crystal  symmetry  case  theory  remark  result
IrCu3  R-3m  (11-20) surface, 5.2 Å film  DFT-HSE06  doubtful  density of states within about 0.2 eV of the Fermi level 0.413 states/eV per atom
RuBiAs  P21/c  (010) surface, 9.7 Å film  r²SCAN+SOC  -  density of states within about 0.2 eV of the Fermi level 0.448 states/eV per atom
Rh₃NiGa₂  P4/mmm  (110) facet, film thickness 8.4 Å  DFT-r2SCAN  -  density of states within about 0.2 eV of the Fermi level 0.539 states/eV per atom; largest spin moment on one atom 1.121 μB
Hf3Ti2C2N3  Imm2  (010) surface, 8.9 Å film  r²SCAN+SOC  doubtful  density of states within about 0.2 eV of the Fermi level 0.237 states/eV per atom
Pd₃Ni  -  (0001)-oriented slab, thickness of about 9 Å, with substitution of the outermost Pd by Pt  DFT-r2SCAN  doubtful  density of states within about 0.2 eV of the Fermi level 1.044 states/eV per atom
ZrIr₂Si  -  (001)-oriented slab, ~10 Å thick, indexed on the ordered crystal's axes, outermost Ir replaced by Co  DFT-r2SCAN  -  density of states within about 0.2 eV of the Fermi level 0.337 states/eV per atom; spin polarisation near the Fermi level -23.05 %; largest spin moment on one atom 1.657 μB
Sr2Ag2Ge  C2/c  (010) surface, 6.0 Å film  DFT-HSE06  -  density of states within about 0.2 eV of the Fermi level 0.547 states/eV per atom
PdAuAgIn  I-4m2  (100) facet, film thickness 4.2 Å  DFT-r2SCAN  -  density of states within about 0.2 eV of the Fermi level 0.343 states/eV per atom
GeSi6C  R3m  (11-20) surface, 7.4 Å film  DFT-r2SCAN  -  density of states within about 0.2 eV of the Fermi level 0.191 states/eV per atom
MoSi2-type Au₂Al  -  (100) facet, film thickness 10.0 Å  r²SCAN+SOC  -  density of states within about 0.2 eV of the Fermi level 0.306 states/eV per atom
Rh  Fm-3m  (001) surface, 5.7 Å film  DFT-r2SCAN  -  density of states within about 0.2 eV of the Fermi level 1.479 states/eV per atom
ordered V₂Ge₀.₅Si₀.₅N  P-6m2  (11-20) facet, film thickness 4.4 Å  r²SCAN+D3(BJ)-ATM+SOC  -  density of states within about 0.2 eV of the Fermi level 0.681 states/eV per atom
La₂Pd₄P₃  I-4m2  (100) facet, film thickness 8.3 Å  DFT-PBEsol  -  density of states within about 0.2 eV of the Fermi level 0.512 states/eV per atom
Ca₂YZn₃  -  (110)-oriented slab, thickness of about 8 Å, with substitution of the outermost Ca by Ba  rev-vdW-DF2  doubtful  density of states within about 0.2 eV of the Fermi level 0.824 states/eV per atom
Mg₂YAg  -  (110)-oriented slab, ~7 Å thick  optPBE-vdW  -  density of states within about 0.2 eV of the Fermi level 0.896 states/eV per atom
ScPtAgZn  F-43m  -  r²SCAN+rVV10+SOC  -  density of states within about 0.2 eV of the Fermi level 0.472 states/eV per atom; mean Fermi velocity 6.412 10⁵ m/s
ordered Mg₀.₂Zn₀.₈Rh  P4/mmm  (110) facet, film thickness 6.4 Å  DFT-HSE06  -  density of states within about 0.2 eV of the Fermi level 0.536 states/eV per atom
Mg2YIn3  Cmmm  (100) surface, 9.0 Å film  DFT-HSE06  -  density of states within about 0.2 eV of the Fermi level 0.520 states/eV per atom
quaternary Heusler MnRhCoSn  -  (110) facet, film thickness 8.6 Å  MS-B86bl  -  density of states within about 0.2 eV of the Fermi level 0.466 states/eV per atom; spin polarisation near the Fermi level 23.59 %; largest spin moment on one atom 3.911 μB
Cr₂ZrS₄  C2/m  (001) facet, film thickness 16.2 Å  DFT-r2SCAN  -  density of states within about 0.2 eV of the Fermi level 0.455 states/eV per atom; spin polarisation near the Fermi level 47.04 %; largest spin moment on one atom 3.179 μB
Nb₂CSb  R-3m  (11-20) facet, film thickness 9.8 Å  BLYP  -  density of states within about 0.2 eV of the Fermi level 0.715 states/eV per atom
YbPb₃  Pm-3m  -  BLYP  -  density of states within about 0.2 eV of the Fermi level 0.341 states/eV per atom
YRuSn₂  -  (001)-oriented slab, ~11 Å thick, indexed on the ordered crystal's axes  WC  -  density of states within about 0.2 eV of the Fermi level 0.583 states/eV per atom
SrGa₂Al  Pnma  (010) facet, film thickness 10.4 Å  HISS  doubtful  density of states within about 0.2 eV of the Fermi level 0.326 states/eV per atom
RhPt₃In  Cmcm  -  OFR2  -  density of states within about 0.2 eV of the Fermi level 0.987 states/eV per atom
tetragonal U₃Si  -  (101) facet, film thickness 7.3 Å  DFT-HSE06  -  density of states within about 0.2 eV of the Fermi level 1.140 states/eV per atom
NbRuCu  I4mm  (110) facet, film thickness 6.8 Å  DFT-r2SCAN  -  density of states within about 0.2 eV of the Fermi level 0.768 states/eV per atom
RuCuO₄  -  (010)-oriented slab, thickness ≈ 9 Å, indexed as {100} in the underlying tetragonal cell  DFT-r2SCAN  -  density of states within about 0.2 eV of the Fermi level 0.530 states/eV per atom
Mn₃Ni  P6₃/mmc  (10-10) facet, film thickness 8.5 Å  DFT (LDA)  -  density of states within about 0.2 eV of the Fermi level 0.956 states/eV per atom
CrMn₂Ni  P4/mmm  (110) facet, film thickness 6.1 Å  optB88-vdW  doubtful  density of states within about 0.2 eV of the Fermi level 0.642 states/eV per atom; spin polarisation near the Fermi level -22.90 %; largest spin moment on one atom 3.004 μB
Ta₄WMn₅  P4/mmm  (101) facet, film thickness 11.8 Å  DFT-r2SCAN  -  density of states within about 0.2 eV of the Fermi level 0.562 states/eV per atom
Sr₂RhZn  R3m  (11-20) facet, film thickness 6.5 Å  r²SCAN+D3(BJ)  doubtful  density of states within about 0.2 eV of the Fermi level 0.569 states/eV per atom